CuAl2 (I4/mcm), Ni_Al / optB86b-vdW on r²SCAN geometries (remark: not checked against measurements) / heat of solution of nickel (references: bulk Ni and bulk Al) 0.30 eV
SiO2 (amorphous), one NH3 molecule, lowest-energy site in one cell, centered 2.28 Å from the nearest atom of the pristine glass, shortest contact N–Si 2.03 Å / PBE0-D3(BJ) on r²SCAN+rVV10 geometries (remark: not checked against measurements; a learned potential made the glass) / solution energy E_sol (gas-phase reference, negative = bound) -0.74 eV
porous OSG (SiCOH) network of composition Si27C18O45H54 with three Si atoms for every two methyl groups, one HCl molecule, lowest-energy site in one cell, centered 2.9 Å from the nearest atom of the pristine glass, shortest contact H–O 1.89 Å / r²SCAN+rVV10 (remark: not checked against measurements; the glass is a bond-switching model) / solution energy E_sol (gas-phase reference, negative = bound) -0.39 eV / zero-point correction to the dissolution energy 0.05 eV